DFT results

crystal; space group; case; method; remark; result
GeSe2; Fdd2; +2.25% biaxial strain in the (001) plane; PBE; -; m_e* 0.57 m_e
HgZnS2; R3m; +3% biaxial strain in the (0001) plane, other dimensions held; PBE; -; lowest optical-branch frequency at the BZ center (negative for an imaginary mode) 39.21 1/cm
ordered CdSe0.2Te0.8; No. 160; +0.8% equibiaxial strain in (0001); PBEsol; -; "cell length a 4.574 Å; unit-cell parameter c 55.11 Å; volumetric mass density 5.745 g cm⁻³; average nearest-neighbor distance ⟨d_NN⟩ 2.766 Å; shortest Te–neighbor distance in the first coordination shell 2.805 Å; maximum first-shell Te–neighbour separation r_max 2.819 Å"
Ge3Si3N8; Cc; +1% biaxial strain in the (100) plane; PBE; -; "cell length a 8.027 Å; b 14.07 Å; unit-cell parameter c 5.883 Å; volumetric mass density 4.140 g cm⁻³; average nearest-neighbor distance ⟨d_NN⟩ 1.772 Å; shortest N–neighbor distance in the first coordination shell 1.735 Å"
zinc-blende vanadium(III) nitride; -; -; PBE; doubtful; magnetic moment 0.49 μB/atom
Mg2CdGe3O6; No. 8; -; revPBE; -; V/N 15.7 Å3/atom
VCo2NiSi2; No. 11; uniaxial strain ε = +1% along [001]; PBEsol; -; "D(E) averaged from about 0.4 eV below to about 0.4 eV above E_F 0.873 states/eV per atom; energy difference ΔE with respect to the unstrained lattice 0.798 meV atom⁻¹; axial stress under uniaxial loading (tensile positive) 2.350 GPa"
YSbI6; No. 146; -; vdW-DF-cx; -; directionally averaged hole effective mass (harmonic mean) 1.270 m_e
MgMnGeO5; C2/c; -; r²SCAN; -; maximum spin magnetic moment on a single atom 2.900 μB
RbNiV2O7; No. 13; -; PBE+U; -; V/N 13.1 Å3/atom
CrVBi2; No. 164; +0.8% equibiaxial strain in (0001); SevenNet-0 (machine-learned potential); doubtful: it relaxed to a cell whose proportions differ from the given one's by over 8%; "energy difference ΔE with respect to the unstrained lattice 0.667 meV atom⁻¹; half-trace of the in-plane stress tensor (compression negative) 0.607 GPa"
Mg2SiGeO6; No. 8; under +2.25% shear between [010] and [100]; LDA; doubtful; directionally averaged hole effective mass (harmonic mean) 5.234 m_e